Q: What does HSE06 on r²SCAN geometries give for an O atom (bonded to 3 In and 1 Ga at 1.88 to 2.64 Å) in amorphous InGaZnO₄ with a low mass density of 4.75 g cm⁻³ (quenched structure 6, no defects) (remark: such values missed their lab check; a learned potential made the glass)?
A: The quadrupole coupling C_Q of ¹⁷O is 1.38 MHz.

Q: What does r²SCAN+rVV10 give for Si₂H₆ on OH/H-terminated Si(100)-(2×1), one of each per dimer, with the OH groups all on one side of the dimer row (molecularly adsorbed at 0.85 per nm²) (remark: at best metastable, as a reacted form is lower in r2SCAN+rVV10)?
A: The deformation energy of the surface is 0.07 eV, the deformation energy of the adsorbate is 0.05 eV, the interaction energy of the deformed adsorbate and surface is -0.50 eV and the nonlocal dispersion term of the adsorption energy is -0.28 eV.